Computed values

When Au2CdMg5Pt4 in I4/mmm (under an applied pressure of 10 GPa) is calculated with DFT-PBEsol, the electronic DOS in a window of about ±0.4 eV centered on the Fermi energy is 0.231 states/eV per atom.
When Fe2Ni2Tl in R-3m is calculated with SevenNet-0 (machine-learned potential), the elastic constant C44 is 45.37 GPa, the Hill-averaged Poisson ratio is 0.377, the isotropic aggregate VP is 3.700 km s⁻¹, the isotropic aggregate VS is 1.647 km s⁻¹ and the elastic-constant Debye temperature TD is 230.2 K.
We ran r2SCAN-L on CsH2KO2 in P1 (remark: doubtful: the cell and its end members may not have kept one structure) and found that its ΔE_mix vs. Cmc21 CsHO and Cmc21 KHO is 27.63 meV atom⁻¹.
When GeHfO8Zr2 in P2/m (lattice fixed to that of HfTi2GeO8) is calculated with hybrid DFT (HSE06), the calculated bandgap energy is 4.68 eV.